Computed values

Within LAK on r2SCAN geometries, a Zn atom (bonded to 4 O; 3.94 Å from the defect) at an O vacancy holding one H (charge -1; as H on metal; the missing O was bonded to 1 In, 2 Ga and 1 Zn; nearest metals Zn at 1.6 Å, In at 2.0 Å, Ga at 2.3 Å, In at 3.2 Å and Ga at 3.4 Å) in low-density amorphous structure of InGaZnO4 at 5.24 grams per cubic centimetre (remark: such values missed their lab check; a learned potential made the glass; it may ionize in a larger cell; metals trap two of the electrons, and in HSE06 such forms are almost never as stable as charge +1) is found to have a quadrupole coupling C_Q of ⁶⁷Zn of 23.3 MHz.